{"formula": "Mo3Si", "sg": "Pm-3n", "case": "sulfur trapped by the silicon vacancy, S next to 12 Mo", "xc": "DFT (r2SCAN)", "d_min(S-Mo) [Å]": 2.74, "distance from S to the nearest ideal Si lattice site (vacant) [Å]": 0.00}